{"compound": "RbBeI3", "space_group": "C2/m", "method": "HISS", "theoretical minimum vertical band gap [eV]": 5.372}
{"compound": "Cd4SSe2Te", "space_group": "I-42m", "system": "(100)-oriented surface, t_film = 9.2 Å", "method": "PBEsol", "remark": "doubtful: the cell's symmetry or starting geometry may have kept it from a lower structure", "theoretical minimum vertical band gap [eV]": 0.504}
{"compound": "CuInS2", "space_group": "Pnma", "system": "(100) surface, 12.8 Å film", "method": "HSE03+SOC", "theoretical minimum vertical band gap [eV]": 1.633, "expt.": "bulk CuInS2 (chalcopyrite, I-42d): band gap 1.55 eV"}
{"compound": "Mg2ZnTe3", "space_group": "Cc", "system": "(010)-oriented surface, t_film = 20.1 Å", "method": "HSEsol", "theoretical minimum vertical band gap [eV]": 2.876}